{"compound": "A15 Cr3Si", "system": "Si(Cr)[0] center, 32-atom supercell, Si-rich conditions", "method": "DFT (LDA)", "remark": "doubtful: it includes the strain energy of another functional's geometry", "ΔE_f [eV]": 0.46}